First-principles data

When Ti3ReS5Se3 (P3m1) (on the lattice of Mo3ReS5Se3) is calculated with HSE06, the total magnetic moment per atom is 0.06 μB per atom.
When Na$_2$O$_8$SnV$_3$ (Cc) is calculated with r2SCAN, the total magnetic moment per atom is 0.36 μB per atom.